Calculated properties

α-cristobalite SiO<sub>2</sub>(101) surface with 4.9 single silanol groups per nm², V atom (bonded to O and 3 Cl, and to O of the surface) of intact adsorbed VOCl3, surface concentration Γ = 0.61 nm⁻²
functional: PBEsol ΔSCF on r2SCAN+rVV10 geometries
remark: not checked against measurements; less sure, as electrons probably drifted into a level that the hole pulls down; less sure for a transition metal in a compound
core-level V 2p3/2 binding-energy shift (relative to V bonded to O and 3 Cl in gaseous VOCl3): -0.88 eV